Calculated properties

Crystal, Space group, Case, Theory, Remark, Result
clean TiN(100), -, "reaction MgCp2 → Mg(C5H5)* + C5H5* (dissociative adsorption), in-plane supercell area 1.16 nm²", RPBE//r2SCAN+rVV10, r2SCAN+rVV10 missed its lab check on barriers; a higher saddle may lie on the way; a lower path may exist; a structure isn't fully relaxed; the saddle covers only a later part of the step; the saddle covers only part of the step; the saddle may be that of another motion, backward reaction barrier 0.29 eV
Ge diffusion in bulk Rh, -, -, DFT-PBEsol, the same calculation in r2SCAN missed its lab check, "Arrhenius activation energy for diffusion, including any point-defect formation term 3.45 eV"
hexagonal lanthanum oxide, "P-3m1, #164", "Hf–Sr defect pair (Hf_La–Sr_La), charge +1, spin 1/2, about C1 symmetry, nucleus: La with 7 O at 2.34 to 2.80 Å, 2.8 Å from the atom with the most spin", DD-PBE0 on HSE06 geometries, "a lower, rearranged state exists; the isotropic part lacks core polarization", A_iso(¹³⁹La) -20.0 MHz; axial component T of the ¹³⁹La A-tensor (A∥ = a_iso + 2T) -1.21 MHz
amorphous GaZnO_x (Ga/Zn = 1/1), -, "O atom (bonded to 2 Ga and 2 Zn; 2.43 Å from the defect) at an O vacancy (charge +2; the missing O was bonded to 4 Zn; nearest metals Zn at 2.3 Å, Zn at 2.5 Å, Zn at 2.7 Å, Zn at 2.7 Å and Ga at 3.3 Å)", LAK on r2SCAN geometries, such values missed their lab check; a learned potential made the glass, ¹⁷O quadrupole coupling C_Q (eQV_zz/h) 2.70 MHz
amorphous phase of In-Ga-Zn-O with 1:3:6 cation stoichiometry, -, "O atom (neighbours Ga at 1.85 Å (which has 3 O), Zn at 2.02 Å (6 O), Zn at 2.17 Å (4 O), In at 2.25 Å (5 O); 2.42 Å from the defect) at an O vacancy with one H 2.8 Å away (charge 0; as H on metal; the missing O was bonded to 2 In, 1 Ga and 1 Zn; the metals nearest to the vacant site are In at 1.2 Å, Zn at 1.9 Å, Ga at 2.5 Å, In at 3.2 Å and Zn at 3.4 Å)", DFT-r2SCAN, a learned potential made the glass; it may ionize in a larger cell; this form is never the stable one in HSE06, s contribution to the local spin moment in the PAW sphere 0.005 electrons; atomic p spin population (PAW sphere) 0.035 electrons
Re diffusion along the Σ9 (114)[1-10] symmetric tilt grain boundary in bcc Mo, -, -, DFT-r2SCAN, this method missed its lab check, E_segr vs the solute in its ground-state site in bulk Mo (<0 = bound) -0.56 eV
non-crystalline Ta2O5 carrying 4.7 OH per nm² of surface, -, "Ta atom (in C6H19N3OTa; bonded to 3 N and O, and to 2 O of the surface) of the adsorbed product of the step O-Ta(NMe2)4* + H2O → O-Ta(NMe2)3(OH)* + HNMe2 (earlier: Ta(NMe2)5 binds at O-H and loses NMe2 as HNMe2), coverage 0.79 × 10¹⁴ cm⁻²", HSE06 ΔSCF on r2SCAN+rVV10 geometries, "its lab check passed, but had no case like this; one small patch, and a learned potential made the glass; the surface is metastable, as it has a lower form; the product may have lower forms; less sure for a transition metal in a compound", tantalum 4f7/2 core-electron binding energy shift (ΔCEBE) from the same level in the substrate -1.37 eV
a Ga vacancy near the interface of SiO2 on the polar faces of GaN, -, "3.3 Å into the GaN from interface 1, the Ga face, (0001), of GaN against SiO2, at a site bonded to 4 N", DFT-r2SCAN, one site in one model; not converged with the cell's size; the same calculation in HSE06 missed its lab check, "effective correlation energy U (negative for negative-U behavior), charge state -1 0.56 eV; effective correlation energy U (negative for negative-U behavior), charge state -2 0.51 eV"
SiHF* → SiH* + F* on Si-terminated ZrSi2(021) (c < a < b), -, -, harmonic transition-state theory on RPBE//rev-vdW-DF2, "the barrier may be too low, as DFT didn't follow the whole path", "log10 kf(200 °C) in s⁻¹ 5.9; log10 kf(300 °C) in s⁻¹ 7.0; log10 kf(400 °C) in s⁻¹ 7.8; log10 of the reverse rate coefficient in s⁻¹ per surface site at 300 °C, for unit coverages of the reacting species 5.2"
cubic scandium oxide, "Ia-3, #206", "S diffusing interstitially, path: the lowest for long-range travel, charge +2", DFT-HSE06, a rival form or path lies close; not checked against measurements, "lowest eigenvalue of the saddle-point elastic dipole tensor relative to the orientation-averaged ground state (positive for lattice expansion) -10.4 eV; middle eigenvalue of ΔP = P_saddle − ⟨P_ground state⟩, with ⟨ ⟩ the average over orientations (positive for lattice expansion) -7.0 eV; largest principal value of the saddle-point elastic dipole tensor relative to the orientationally averaged ground-state dipole tensor (positive for lattice expansion) 12.8 eV"
the reaction CH3* → CH2* + H* on Si-terminated NiSi2(111) precovered with 15.6 Si per nm², -, 1.15 nm² cell, r2SCAN+rVV10//rev-vdW-DF2, "the same calculation in rev-vdW-DF2 missed its lab check on clean surfaces' barriers; the barrier may be too high, as the path starts above the reactants' lowest state; the surface itself rearranges", "ΔEa,app (covered − clean), with gas-phase reference states 0.43 eV"
"silanol-terminated SiO2 (α-cristobalite, (101) face) with 4.9 single ≡Si–OH sites per nm²", -, "V atom (in C4H13N2OV; bonded to 2 N and O, and to O of the surface) of the adsorbed product of the step O-V(NMe2)3* + H2O → O-V(NMe2)2(OH)* + HNMe2 (earlier: V(NMe2)4 binds at O-H and loses NMe2 as HNMe2), coverage 0.61 × 10¹⁴ cm⁻²", r2SCAN ΔSCF on r2SCAN+rVV10 geometries, "not checked against measurements; the product may have lower forms; less sure, as electrons probably drifted into a level that the hole pulls down; about the mean of a spin-split line; less sure for a transition metal in a compound", ΔEb(V 2p3/2) relative to the V site with bonds to O and 3 Cl in an isolated VOCl3 molecule -3.62 eV; final-state (screening) contribution to the V 2p3/2 binding-energy shift relative to V bonded to O and 3 Cl in gaseous VOCl3 -1.01 eV
"bare tetragonal SrTiO3(001), SrO-ended", -, "ordered monolayer of the carboxylic acid C7H6O2 (R-COOH → RCOO* + H*, R = phenyl, H* on a surface anion), 2.2 molecules per nm², 2 per cell", optB88-vdW on rev-vdW-DF2 geometries, this kind of calculation missed its lab check; such changes were mostly too negative, "work function change upon coating (vacuum level shift, no band bending) 1.72 eV"
"aniline adsorbed on Ge(111), with one Cl on each top Ge atom", -, "non-dissociative adsorption, θ = 0.80 nm⁻²", r2SCAN+rVV10, -, net Bader charge of the adsorbate 0.07 e; VL shift upon adsorption 0.10 eV
Zn-decorated Σ9 [1-10] (221) symmetrical tilt GB in CsCl-type NiAl (Zn on Ni sites), -, GB solute coverage = 4.06 atoms nm⁻², PBEsol + Landauer transport, the same calculation in r2SCAN missed its lab check on pure metals' clean boundaries; a lower structure may exist; may not be converged, solute-induced increase in specific grain boundary resistance -0.090 fΩ m²; areal resistance 0.968 fΩ m²; average electron reflection coefficient 50.7 %; G/A (Landauer) 0.5236 ×10¹⁵ S/m²
reaction Mo((CH3)3CN)2(N(CH3)2)2(g) + NH3(g) → MoN(s) + 2 CH3C(CH2)CH3(g) + 4 HCN(g) + 13/2 H2(g), -, -, optB88-vdW//rev-vdW-DF2, "this method missed its lab check, putting depositions too far uphill", "electronic reaction energy ΔEr 8.43 eV; ΔrG at 200 °C, pi = 1 bar for every gas -0.32 eV; ΔrG at 300 °C, pi = 1 bar for every gas -1.77 eV; ΔrG at 400 °C, pi = 1 bar for every gas -3.24 eV"